At the ωB97M-V//ωB97X-D3(BJ) level, the gas-phase dissociation LaCp2H⁺ (rearranged) → LaCp2⁺ + H (remark: not checked against measurements) shows a dissociation energy at 0 K of 0.96 eV.

According to ωB97M-V//ωB97X-D3(BJ), the gas-phase dissociation ScCp2(SiH3)⁺ (rearranged) → ScCp(SiH3)⁺ + Cp (remark: not checked against measurements) has a dissociation energy at 0 K of 3.43 eV.

At the ωB97M-V//ωB97X-D3(BJ) level, the gas-phase dissociation Ti(NMe2)3(O2CH)⁻ → Ti(NMe2)3 + O2CH⁻ (remark: not checked against measurements) shows a dissociation energy at 0 K of 2.39 eV.

According to ωB97M-V//ωB97X-D3(BJ), the gas-phase dissociation GaMe3(py)⁻ → GaMe2(py)⁻ + CH3 (py: pyridine) (remark: not checked against measurements; a ground state's spin is unsure; spin-contaminated) has a dissociation energy at 0 K of 3.26 eV.

According to ωB97M-V//ωB97X-D3(BJ), the gas-phase dissociation NbCl5(py)⁻ → NbCl5⁻ + pyridine (py: pyridine) (remark: not checked against measurements) has a dissociation energy at 0 K of 0.80 eV.

At the ωB97M-V//ωB97X-D3(BJ) level, the gas-phase dissociation TeMePh⁺ → TeMe⁺ + Ph (remark: not checked against measurements) shows a dissociation energy at 0 K of 3.56 eV.

According to ωB97M-V//ωB97X-D3(BJ), the gas-phase fragmentation [TiCl4(PH3)]⁻ (weakly associated fragments) → [TiCl4]⁻ + PH3 (remark: not checked against measurements; unsure, as CCSD(T) disagrees) has a dissociation energy at 0 K of 0.13 eV.

At the ωB97M-V//ωB97X-D3(BJ) level, the gas-phase dissociation Hf(SiH3)(NMe2)3⁻ → Hf(NMe2)3 + SiH3⁻ (remark: not checked against measurements; the ion is at best metastable; a dipole-bound anion wouldn't show in this basis) shows a dissociation energy at 0 K of 1.54 eV.